Calculated properties

According to r2SCAN, a self-trapped hole (STH) in Sr₂VN₃ in #15 (remark: no self-trapped carrier was found) has a polaron binding energy of 0.00 eV. According to r2SCAN, a self-localized electron in Li₄Ta₃NbO₁₂ in #146 has a polaron binding energy of 0.65 eV, an energy level below the conduction band minimum of 1.52 eV, a lattice distortion energy of 0.87 eV and a hopping activation energy Ea of 0.19 eV. According to r2SCAN+rVV10, a self-trapped hole (STH) in MgZnTeSe in #160 (remark: no self-trapped carrier was found) has a polaron binding energy of 0.00 eV. At the r2SCAN level, a self-trapped hole (STH) in Ag₂Ti₄O₉ in #12 shows a polaron binding energy of 0.45 eV, a level energy relative to the VBM (E − E_VBM) of 1.10 eV, a lattice distortion energy of 0.65 eV and a hopping activation energy Ea of 0.12 eV. At the r2SCAN level, a self-trapped hole (STH) in orthorhombic SrZrO₃ in #62 shows a polaron binding energy of 0.58 eV, a level energy relative to the VBM (E − E_VBM) of 1.62 eV, a lattice distortion energy of 1.04 eV and a hopping activation energy Ea of 0.22 eV. According to r2SCAN+rVV10, a self-localized electron in CuC₂N₃ in #63 (remark: no self-trapped carrier was found) has a polaron binding energy of 0.00 eV. According to r2SCAN, a self-localized electron in Cu₂HfTe₃ in #12 (remark: no self-trapped carrier was found) has a polaron binding energy of 0.00 eV. At the r2SCAN level, a self-trapped hole in Ca5(BO3)3F in Cm shows a polaron binding energy of 1.04 eV, a level energy relative to the VBM (E − E_VBM) of 2.47 eV, a lattice distortion energy of 1.43 eV and a hopping activation energy Ea of 0.43 eV.